Formula, Symmetry, Method, Result
Mn₆CrC₃, P6₃mc, DFT (PBE), magnetization M 0.00 μB per atom
Co2As2O7, P-31m, PBE+U, formation energy per atom -1.46 eV/atom